Calculated properties

Q: What does DFT (LDA) give for PbSr3S4 in P4/mmm (remark: doubtful)?
A: The static dielectric constant is 33.2.

Q: What does AM05 give for CdHfF6 in Fm-3m?
A: The static dielectric constant is 5.7.